When cluster of 6 Mo atoms on Ag(111) (energetically best mounded or standing shape) is calculated with r²SCAN+rVV10, the smallest Mo-Mo separation within the cluster is 2.31 angstrom, the minimum distance to surface Ag atoms is 2.77 angstrom, the overall charge state of the cluster from Bader charge analysis is 1.21 e, the cluster net spin magnetic moment from Hirshfeld analysis is 1.4 Bohr magnetons and the energy to detach the cluster from the support with its shape held frozen (positive if bound) is 8.76 eV. We ran harmonic transition-state theory on optB88-vdW//rev-vdW-DF2 on the elementary step BH₂OC(CH₃)(CHC(CH₃)(O))* → BHOC(CH₃)(CHC(CH₃)(O))* + H* over the Ru(101̄5) slab (remark: the same calculation in rev-vdW-DF2 missed its lab check on barriers) and found that its log₁₀ of the forward rate constant k_f (s⁻¹) at 200 °C is 12.8, its log₁₀ of the forward rate constant k_f (s⁻¹) at 300 °C is 13.0, its log₁₀ of the forward rate constant k_f (s⁻¹) at 400 °C is 13.0, its base-10 logarithm of the per-site reverse rate constant in s⁻¹ at 300 °C and unit coverages is 9.0 and its log10 of the fraction of gas-phase collisions with the surface that lead to reaction at 300 °C is 0.0. We ran r²SCAN+rVV10 on the reaction C5H7O2* + H2O → Hacac + OH* at a full inhibitor layer of acetylacetone (enol) (bound by Hacac + OH* → C5H7O2* + H2O; 2.8 per nm²) on Cu₂O(100) with bridging OH at an areal density of 5.6/nm², standing in for copper's native oxide (lateral cell area: 1.43 nm²) (remark: this method missed its lab check on layers' densities and losses) and found that its reaction energy with the products still adsorbed, referenced to the separated reactants is -0.42 eV, its E(separated products) − E(separated reactants) is 0.35 eV and its ΔE_des (gaseous product) is 0.77 eV. We ran DFT-r2SCAN on an added Cu atom in a-Y₂Si₂O₇ (total charge +1, sample mean over the set of cells) (remark: a learned potential made the glass) and found that its Bader charge of Cu at the transition state of migration is 0.70 e, its total spin magnetic moment at the top of the migration barrier is 0 Bohr magnetons, its nearest-neighbor distance of Cu at the transition state of migration is 1.93 angstrom and its E_strain(TS) of the amorphous host, migration is 1.13 eV. We ran scalar-relativistic MP2 on an isolated pair of neutral H and W atoms (lowest electronic state found, head-on collision, by centre-of-mass energy) (remark: not checked against measurements) and found that its turning-point distance for a collision energy of 300 eV is 0.3681 angstrom, its turning-point distance for a collision energy of 1000 eV is 0.2222 angstrom and its turning-point distance for a collision energy of 3000 eV is 0.1287 angstrom. When random substitution of carbon by hydrogen in WC [P6̄m2] (defect-to-lattice-site ratio 5.9:100, corresponding to 12% of the carbon positions) is calculated with DFT-PBEsol, the electronic density of states at the Fermi energy, N(E_F) is 0.27 states/(eV atom). We ran CCSD(T)//ωB97X-D3(BJ) on the gas-phase dissociative electron attachment e⁻ + ZnMeI → ZnI + CH3⁻ (remark: not checked against measurements) and found that its thermochemical reaction threshold ΔE(0 K) is 3.10 eV. When the reaction MoO2Cl2 → MoO2Cl* + Cl* at a full inhibitor layer of aniline (bound by aniline → C6H6N* + H*; 4.5 per nm²) on clean C54-TiSi₂(001) (lateral cell area: 1.57 nm²) is calculated with r²SCAN+rVV10 (remark: not checked against measurements; from a constrained structure, not a true saddle; the slab has a lower form; the top may be a constrained point on the way into the layer), the saddle-point energy relative to the isolated reactants is 0.30 eV.